crystal & system & method & remark & highest filled level relative to the vacuum (on the atom's side) [eV] & lowest empty level relative to the vacuum (on the atom's side) [eV] \\
\hline
Ca single atom + V_Se(top) in free-standing InSe monolayer & as adsorbed, incident from above, supercell with 63 atoms in the sheet & HSE06+rVV10 on r2SCAN+rVV10 geometries & - & -4.69 & -3.36 \\
one Ca atom on free-standing monolayer 1H-WSe2 with two neighbouring Se vacancies in the upper face & where it lands from above, in a periodic sheet of 79 atoms & r2SCAN+rVV10 & - & -4.31 & -3.82 \\
single V atom on free-standing ML 1H-MoSe$_{2}$ with a pair of nearest-neighbour vacant Se columns & adsorption geometry, 77-atom sheet under periodic boundary conditions & r2SCAN+rVV10 & - & -5.19 & -4.73 \\
one Cs atom on free-standing monolayer 1T-HfS2 with one S vacancy in the upper face & where it lands from above, in a periodic sheet of 47 atoms & HSE06+rVV10 on r2SCAN+rVV10 geometries & - & -4.05 & -3.79 \\
one Zr atom on free-standing monolayer 1H-MoS2 with Re in place of one Mo & where it lands, in a periodic sheet of 81 atoms & HSE06+rVV10 on r2SCAN+rVV10 geometries & - & -4.66 & -3.87 \\
lone indium (In) atom on free-standing pristine monolayer 1H-MoS$_{2}$, lattice stretched 4% in both in-plane directions & adsorption geometry, 81-atom sheet under periodic boundary conditions & HSE06+rVV10 on r2SCAN+rVV10 geometries & the spin state depends on the k-mesh & -4.85 & -4.51 \\
single Sc atom on freestanding monolayer 1H-MoTe$_{2}$ with an O_Te substitutional defect in the upper face & as adsorbed, incident from above, supercell with 63 atoms in the sheet & r2SCAN+rVV10 & - & -4.05 & -3.59 \\
Pb single atom + V_Se(top) in free-standing InSe monolayer & as adsorbed, incident from above, supercell with 63 atoms in the sheet & r2SCAN+rVV10 & - & -5.52 & -4.72 \\
one V atom on a substrate-free GaS single layer with an isolated S vacancy in the uppermost S plane & as adsorbed, incident from above, supercell with 63 atoms in the sheet & r2SCAN+rVV10 & - & -5.20 & -4.25 \\
Re adatom on free-standing 1H-MoSe$_{2}$ monolayer with a MoSe_3 vacancy cut from the upper face, one Mo removed with three of its Se neighbours & as adsorbed, incident from above, supercell with 77 atoms in the sheet & r2SCAN+rVV10 & - & -5.33 & -4.90 \\
single Cs atom on free-standing ML 1H-WSe$_{2}$ with a pair of nearest-neighbour vacant Se columns & adsorption geometry, 77-atom sheet under periodic boundary conditions & r2SCAN+rVV10 & - & -4.20 & -3.73 \\
lone tantalum (Ta) atom on free-standing pristine monolayer 1H-WSe$_{2}$, lattice stretched 6% in both in-plane directions & adsorption geometry, 81-atom sheet under periodic boundary conditions & HSE06+rVV10 on r2SCAN+rVV10 geometries & the spin state depends on the k-mesh & -4.73 & -4.37 \\